| Crystal | Space group | Theory | F-site V_zz [×10²¹ V/m²] | η of the EFG at F |
|---|---|---|---|---|
| monoclinic AgF2Li | C2/m | DFT (r2SCAN) | 7.86 | 0.06 |